compound & symmetry & system & functional & calculated direct gap Eg,dir [eV] \\
\hline
monoclinic As4 La1 Sc3 Se4 & Pm & on the lattice of LaSc3As4Te4 & hybrid DFT (HSE06) & 0.687 \\
tetragonal K2 Nb1 O6 Ta1 & P4/mmm & - & hybrid DFT (HSE06) & 3.286 \\